Calculated properties

PBEsol+DMFT run on SrLa3Ti4O12 (Pmm2, No. 25), substitutional Cl on the O site (site 2 of 6), 1 in 24 finished: maximum long-time d-shell magnetic moment in the paramagnetic phase = 0.542 μ_B, maximum short-time (τ = 0) d-shell moment = 1.401 μ_B
DFT-PBEsol run on Bi2Si2O7 (C2/m) finished: lowest zone-center optical phonon frequency (negative if imaginary) = 58.65 cm-1
DFT-r2SCAN run on MgMnVP2O8F2 (P-1, No. 2), neutral F vacancy defect, 30-atom cell, from the pure elements finished: formation enthalpy = 4.78 eV
SCAN run on SrRhAs (P6_3/mmc, No. 194), neutral Sr self-interstitial, 24-atom cell finished: DOS within ~0.4 eV of E_F = 0.614 states/eV per atom
DFT-HSE06 run on aluminium orthovanadate (AlVO4) (P2/c, No. 13) finished: calculated largest gap near E_F = 2.917 eV, calculated HOMO-LUMO gap = 2.917 eV
PBEsol+DMFT run on La5Ru2Sn (Fmmm, No. 69), neutral Ru on the La site (site 3 of 3), 32-atom cell finished: maximum long-time d-shell magnetic moment in the paramagnetic phase = 0.317 μ_B, maximum short-time (τ = 0) d-shell moment = 1.617 μ_B
DFT-PBEsol run on CsRbGd2Se4 (P2/m, No. 10) finished: magnetic moment = 1.75 μB per atom
rev-vdW-DF2 run on La3Bi7, slab cut parallel to the (010) plane, about 13 Å thick, with As for the outermost Bi finished: DOS within ~0.2 eV of E_F = 0.523 states/eV per atom
CAM-B3LYP run on Cd3HgS3Se (Amm2, No. 38) finished: calculated largest gap near E_F = 3.846 eV, calculated HOMO-LUMO gap = 3.846 eV
TASK run on (001) orthorhombic TlO4Cl surface, 11.2 Å film finished: electron affinity χ = 0.88 eV
DFT-PBEsol run on FePt8 (I4/mmm, No. 139) finished: compression modulus = 277 GPa
B1WC run on cinnabar mercury(II) telluride, substitutional Fe on the Hg site, 1 in 12 finished: calculated largest gap near E_F = 1.203 eV, calculated HOMO-LUMO gap = 1.203 eV, net spin magnetization integrated over the cell = 4 μ_B, maximum local spin moment = 3.460 μ_B [experimental value: undoped HgTe (zincblende, F-43m): band gap 0.0 eV (298 K, zero-gap, direct)]
DFT-r2SCAN run on Cd5Zn2S4Se3 (R3m, No. 160), neutral Se vacancy defect (site 1 of 3), 42-atom cell finished: mean radial shift ⟨Δr⟩ of the defect's first neighbours (negative if inward) = -0.377 Å, maximum host-atom displacement = 0.591 Å
SevenNet-0 (machine-learned potential) run on Co2Al5 (P6_3/mmc, No. 194), substitutional Mo on the Al site (next to 6 Al and 6 Co), 1 in 20 finished: substitution energy E_sub = 0.92 eV
DFT-r2SCAN run on (100) SrNiGe2 surface (Cmmm, No. 65), 6.2 Å film finished: DOS within ~0.2 eV of E_F = 0.504 states/eV per atom
SCAN+rVV10 run on Cd2Hg2SSe3 (P3m1, No. 156), neutral Se vacancy defect (site 2 of 3), 32-atom cell, from the pure elements (remark: doubtful: it includes the strain energy of another functional's geometry) finished: formation enthalpy = 1.88 eV